Calculated properties

rearranged form of amorphous InGaZnO4 with OH, after adsorbing 0.9 HF per nm², reaction HF(g) → HF(surface, split or whole), 1.16 nm² cell / RPBE//r2SCAN+rVV10 (remark: not checked against measurements; one patch of a glass that a learned potential made) / ΔEr averaged over coverage from 0 to this value: -0.77 eV
initially bare bixbyite In2O3(111), after replacing 6.8 O per nm² by S, reaction O(surface) + H2S(g) → S(surface) + H2O(g), 1.78 nm² cell / r2SCAN+rVV10 (remark: not checked against measurements) / ΔEr averaged over coverage from 0 to this value: -0.82 eV / mean energy change of the reaction on going from 5.1 nm⁻² to this coverage: -0.25 eV
clean NiAl(110) surface after uptake of 8.7 I atoms/nm², reaction 1/2 I2(g) → I(surface), A = 0.92 nm² per surface cell / r2SCAN+rVV10 (remark: this method missed its lab check; a rebuilt layer, which a real surface needn't reach) / ΔEr averaged over coverage from 0 to this value: -1.40 eV / mean energy change of the reaction on going from 4.3 nm⁻² to this coverage: -0.95 eV
initially bare Si(100), with buckled dimers (p(2×2)), after adsorbing 1.7 HF per nm², reaction HF(g) → HF(surface, split or whole), 1.18 nm² cell / r2SCAN+rVV10 (remark: this method missed its lab check on metals) / ΔEr averaged over coverage from 0 to this value: -3.14 eV / mean energy change of the reaction on going from 0.8 nm⁻² to this coverage: -3.17 eV
rearranged form of amorphous HfO2 with F, after adsorbing 0.8 HF per nm², reaction HF(g) → HF(surface, split or whole), 1.20 nm² cell / RPBE//r2SCAN+rVV10 (remark: not checked against measurements; one patch of a glass that a learned potential made) / ΔEr averaged over coverage from 0 to this value: -0.32 eV
initially bare Ru(0001), after adsorbing 11.9 S per nm², reaction H2S(g) → S(surface) + H2(g), 0.76 nm² cell / r2SCAN+rVV10 (remark: this method missed its lab check; a rebuilt layer, which a real surface needn't reach) / ΔEr averaged over coverage from 0 to this value: -1.64 eV
Br/Ag(100) with 0.8 Br atoms nm⁻² adsorbed on the originally clean surface, reaction 1/2 Br2(g) → Br(surface), A = 1.33 nm² per surface cell / r2SCAN+rVV10 (remark: this method missed its lab check) / ΔEr averaged over coverage from 0 to this value: -2.09 eV
initially bare Si0.5Ge0.5(100), with buckled dimers (p(2×2)), after adsorbing 8.2 F per nm², reaction HF(g) → F(surface) + 1/2 H2(g), 1.23 nm² cell / r2SCAN+rVV10 (remark: this method missed its lab check on metals; a rebuilt layer, which a real surface needn't reach; one random arrangement of the alloy) / ΔEr averaged over coverage from 0 to this value: -1.73 eV
2D MoS2 (one monolayer thick) after uptake of 2.9 O atoms per nm², reaction O(g) → O(surface), A = 1.40 nm² per surface cell / r2SCAN+rVV10 (remark: not checked against measurements; this coverage is unstable against its neighbours, or a lower structure was missed) / ΔEr averaged over coverage from 0 to this value: -3.35 eV
β-Si3N4(10-10) after N → 3 Cl substitution at 4.5 sites/nm² on the clean surface, reaction N(surface) + 3 HCl(g) → 3 Cl(surface) + NH3(g), A = 1.32 nm² per surface cell / rev-vdW-DF2//r2SCAN+rVV10 (remark: not checked against measurements; a rebuilt layer, which a real surface needn't reach) / ΔEr averaged over coverage from 0 to this value: -3.85 eV / mean energy change of the reaction on going from 3.0 nm⁻² to this coverage: -3.96 eV
initially bare Ge(100), with buckled dimers (p(2×2)), after adsorbing 1.6 Cl per nm², reaction 1/2 Cl2(g) → Cl(surface), 1.28 nm² cell / rev-vdW-DF2//r2SCAN+rVV10 (remark: r2SCAN+rVV10 missed its lab check on metals) / ΔEr averaged over coverage from 0 to this value: -2.02 eV
initially bare Al(110), after adsorbing 26.7 O per nm², reaction O(g) → O(surface), 0.90 nm² cell / r2SCAN+rVV10 (remark: this method missed its lab check; a rebuilt layer, which a real surface needn't reach) / ΔEr averaged over coverage from 0 to this value: -8.00 eV
initially clean, siloxane-terminated α-quartz SiO2(0001) with 2.8 O/nm² replaced by F (2 F per O), reaction O(surface) + F2(g) → 2 F(surface) + 1/2 O2(g), A = 1.44 nm² per surface cell / r2SCAN+rVV10 (remark: not checked against measurements; a rebuilt layer, which a real surface needn't reach) / ΔEr averaged over coverage from 0 to this value: -4.49 eV
NH2/NH3-terminated AlN(0001) (3:1, one ligand on every top Al) after NH2-to-F exchange at 6.0 sites/nm², reaction NH2(surface) + 1/2 F2(g) → F(surface) + 1/2 N2(g) + H2(g), A = 1.00 nm² per surface cell / rev-vdW-DF2//r2SCAN+rVV10 (remark: not checked against measurements; the polar slab has an unscreened field) / ΔEr averaged over coverage from 0 to this value: -3.35 eV
F/Mo(110) with 14.3 F atoms nm⁻² adsorbed on the originally clean surface, reaction 1/2 F2(g) → F(surface), A = 0.84 nm² per surface cell / rev-vdW-DF2//r2SCAN+rVV10 (remark: r2SCAN+rVV10 missed its lab check) / ΔEr averaged over coverage from 0 to this value: -3.95 eV / mean energy change of the reaction on going from 10.7 nm⁻² to this coverage: -3.76 eV
TiN(111), with a full layer of O in the places of the next N, after adsorbing 12.9 F per nm², reaction 1/2 F2(g) → F(surface), A = 0.93 nm² per surface cell / RPBE//r2SCAN+rVV10 (remark: not checked against measurements; a rebuilt layer, which a real surface needn't reach) / ΔEr averaged over coverage from 0 to this value: -3.26 eV / mean energy change of the reaction on going from 9.7 nm⁻² to this coverage: -2.91 eV
fluorine-modified α-MoO3(010) (1.5 O/nm² of the bare surface replaced, each by 2 F), reaction O(surface) + F2(g) → 2 F(surface) + 1/2 O2(g), A = 1.29 nm² per surface cell / HSE06//r2SCAN+rVV10 (remark: not checked against measurements; the slab may be too thin) / ΔEr averaged over coverage from 0 to this value: -3.25 eV
Cl/Cu(100) with 15.8 Cl atoms nm⁻² adsorbed on the originally clean surface, reaction HCl(g) → Cl(surface) + 1/2 H2(g), A = 1.01 nm² per surface cell / RPBE//r2SCAN+rVV10 (remark: r2SCAN+rVV10 missed its lab check; a rebuilt layer, which a real surface needn't reach) / ΔEr averaged over coverage from 0 to this value: -0.17 eV
fluorinated α-Al2O3(0001), with 15.3 bridging F per nm², after replacing 1.5 O per nm² by 2 F each, reaction O(surface) + 2 HF(g) → 2 F(surface) + H2O(g), 1.37 nm² cell / RPBE//r2SCAN+rVV10 (remark: not checked against measurements; a rebuilt layer, which a real surface needn't reach) / ΔEr averaged over coverage from 0 to this value: -0.21 eV / mean energy change of the reaction on going from 0.7 nm⁻² to this coverage: -0.17 eV
initially bare Pt(110), after adsorbing 1.1 Cl per nm², reaction 1/2 Cl2(g) → Cl(surface), 0.87 nm² cell / rev-vdW-DF2//r2SCAN+rVV10 (remark: r2SCAN+rVV10 missed its lab check; its electronic state is in doubt; r2SCAN+rVV10's magnetism here may be an artefact) / ΔEr averaged over coverage from 0 to this value: -1.99 eV
initially bare InP(110), after adsorbing 20.4 F per nm², reaction HF(g) → F(surface) + 1/2 H2(g), 1.47 nm² cell / HSE06//r2SCAN+rVV10 (remark: r2SCAN+rVV10 missed its lab check on metals; a rebuilt layer, which a real surface needn't reach) / ΔEr averaged over coverage from 0 to this value: -0.41 eV
hydroxylated anatase TiO2(001), with 4.7 terminal OH per nm², after replacing 1.6 OH per nm² by F, reaction OH(surface) + 1/2 F2(g) → F(surface) + 1/2 O2(g) + 1/2 H2(g), 1.28 nm² cell / rev-vdW-DF2//r2SCAN+rVV10 (remark: not checked against measurements; a rebuilt layer, which a real surface needn't reach) / ΔEr averaged over coverage from 0 to this value: -0.70 eV
Ir(111), with a quarter layer of O in fcc hollows (2×2), after adsorbing 11.8 Cl per nm², reaction 1/2 Cl2(g) → Cl(surface), A = 1.02 nm² per surface cell / r2SCAN+rVV10 (remark: this method missed its lab check; a rebuilt layer, which a real surface needn't reach; r2SCAN+rVV10's magnetism here may be an artefact) / ΔEr averaged over coverage from 0 to this value: -1.14 eV / mean energy change of the reaction on going from 7.9 nm⁻² to this coverage: -0.60 eV
GaN (0001) face bearing H2O on one in four first-layer Ga atoms and OH on all the others, once it has adsorbed 1.9 HCl/nm², reaction HCl(g) → HCl(surface, split or whole), A = 1.05 nm² per surface cell / HSE06//r2SCAN+rVV10 (remark: not checked against measurements; a rebuilt layer, which a real surface needn't reach; the polar slab has an unscreened field; the starting surface has a lower form) / ΔEr averaged over coverage from 0 to this value: -1.21 eV / mean energy change of the reaction on going from 1.0 nm⁻² to this coverage: -1.22 eV
hydroxylated rutile SnO2(110), with 4.7 terminal OH and 4.7 bridging OH per nm², after replacing 7.0 OH per nm² by Cl, reaction OH(surface) + 1/2 Cl2(g) → Cl(surface) + 1/2 O2(g) + 1/2 H2(g), A = 1.29 nm² per surface cell / rev-vdW-DF2//r2SCAN+rVV10 (remark: not checked against measurements; sensitive to the slab's thickness) / ΔEr averaged over coverage from 0 to this value: 1.45 eV
initially bare CoSi2(111), ending in a Si-Co-Si trilayer, after adsorbing 3.6 H per nm², reaction H(g) → H(surface), A = 1.10 nm² per surface cell / RPBE//r2SCAN+rVV10 (remark: not checked against measurements) / ΔEr averaged over coverage from 0 to this value: -2.69 eV
S/Ni(100) with 12.5 S atoms nm⁻² adsorbed on the originally clean surface, reaction 1/2 S2(g) → S(surface), A = 0.96 nm² per surface cell / r2SCAN+rVV10 (remark: this method missed its lab check; a rebuilt layer, which a real surface needn't reach; this coverage is unstable against its neighbours, or a lower structure was missed) / ΔEr averaged over coverage from 0 to this value: -2.54 eV / mean energy change of the reaction on going from 8.3 nm⁻² to this coverage: -1.00 eV
HBr/β-Ga2O3(010) (reconstructed, initially bare, HBr coverage 2.9 nm⁻²), reaction HBr(g) → HBr(surface, split or whole), A = 1.37 nm² per surface cell / rev-vdW-DF2//r2SCAN+rVV10 (remark: not checked against measurements) / ΔEr averaged over coverage from 0 to this value: -2.27 eV / mean energy change of the reaction on going from 0.7 nm⁻² to this coverage: -2.28 eV
HBr/wz-ZnO(10-10) adsorption system (4.5 molecules nm⁻², initially bare surface), reaction HBr(g) → HBr(surface, split or whole), A = 1.34 nm² per surface cell / rev-vdW-DF2//r2SCAN+rVV10 (remark: not checked against measurements) / ΔEr averaged over coverage from 0 to this value: -2.24 eV / mean energy change of the reaction on going from 3.0 nm⁻² to this coverage: -2.11 eV
initially bare bixbyite Y2O3(111) surface after replacement of 3.1 O/nm² with Cl (2 Cl per O replaced), reaction O(surface) + Cl2(g) → 2 Cl(surface) + 1/2 O2(g), A = 1.94 nm² per surface cell / HSE06//r2SCAN+rVV10 (remark: not checked against measurements; a rebuilt layer, which a real surface needn't reach) / ΔEr averaged over coverage from 0 to this value: -2.24 eV